formula  symmetry  theory  result
WSe₂:Nb (N_Nb = 10^20.6 cm⁻³, T_growth = 1000 °C, anion share = 0.75)  -  Ours   (r²SCAN)  log10 hole carrier concentration (cm-3) 20.60; acceptor ionization energy 0.0823 eV; dopant chemical potential relative to saturation -0.267 eV
Sc₃Ir(110)  Pm3̄m  PBE  electron work function 2.8 eV